Calculated properties

When the reaction Ru(EtCp)2 → C14H17Ru* + H* (by C-H scission; Ru(EtCp)2 = bis(ethylcyclopentadienyl)ruthenium) at a full inhibitor layer of thiophene (bound by thiophene → C4H4S*; 2.5 per nm²), less one molecule per cell, on Ru(0001) (clean surface) (A = 1.57 nm² per cell) is calculated with r2SCAN+rVV10 (remark: an unconfirmed saddle), the partial charge of the reacting Ru atom at the transition state from Bader analysis is 0.14 e, the partial charge of the reacting C atom at the transition state from Bader analysis is -0.26 e and the partial charge of the reacting H atom at the transition state from Bader analysis is -0.06 e.